First-principles data

| Formula | Space group | System | Functional | Remark | WF [eV] |
|---|---|---|---|---|---|
| Sc5RhGa4 | P4/mmm | (110) surface, 9.3 Å film | HSE06 | - | 3.82 |
| TiPtAuCu | I-4m2 | (100) surface, 7.8 Å film | HSE06 | - | 4.99 |
| Hf₃Ti₂S₄Se₆ | - | neutral titanium vacancy defect (Vac_Ti) (next to 4 S and 2 Se) in a sheet, 30-atom cell | r²SCAN | doubtful: the cell, or its vacuum, may be too small for this result | 6.36 |
| hexagonal MgLaCu intermetallic | #189 | (101̄0) facet, 13.2 Å film | GGA-PBEsol | - | 2.93 |
| MgAu2AgAl2 | P-3m1 | (10-10) surface, 15.5 Å film | BLYP | - | 4.11 |
| trigonal Co₂PtTe₆ (cobalt platinum telluride) | #162 | (112̄0) facet, 10.0 Å film | EV93 | - | 4.46 |
| La2Ni4P3 | I-4m2 | (100) surface, 5.9 Å film | r²SCAN | - | 3.67 |
| tetragonal Hf₃Ru₂Pd intermetallic | #123 | (110) facet, 9.0 Å film | r²SCAN | - | 4.25 |